Computed values

HSE06 on r2SCAN geometries predicts that SiC [F-43m] (in uniaxial strain normal to (110), lateral lattice held) (remark: not checked against measurements) has a σ_ideal (uniaxial strain, est. at r2SCAN ε_peak) of 60.5 GPa. r²SCAN predicts that ZrN [Fm-3m] (in uniaxial strain normal to (100), lateral lattice held) (remark: not checked against measurements; in r2SCAN an instability sets in before the peak) has a uniaxial-strain ideal strength σ_ideal at the first Cauchy stress maximum of 32.7 GPa, a nominal tensile strain at the stress maximum of 15 % and an ideal strength normalized by the longitudinal modulus of 0.060. r²SCAN gives GaSb [F-43m] (in uniaxial strain normal to (111), lateral lattice held) (remark: not checked against measurements) a uniaxial-strain ideal strength σ_ideal at the first Cauchy stress maximum of 9.64 GPa, a nominal tensile strain at the stress maximum of 15 % and an ideal strength normalized by the longitudinal modulus of 0.087. r²SCAN gives TaAl3 [I4/mmm] (D022 structure, in uniaxial strain normal to (110), lateral lattice held) (remark: not checked against measurements) a uniaxial-strain ideal strength σ_ideal at the first Cauchy stress maximum of 27.6 GPa, a nominal tensile strain at the stress maximum of 21 % and an ideal strength normalized by the longitudinal modulus of 0.082. RPBE predicts that ZnO [P63mc] (wurtzite structure, in uniaxial strain normal to (11-20), lateral lattice held) (remark: not checked against measurements; in r2SCAN an instability sets in before the peak) has a uniaxial-strain ideal strength σ_ideal at the first Cauchy stress maximum of 19.8 GPa and a nominal tensile strain at the stress maximum of 21 %.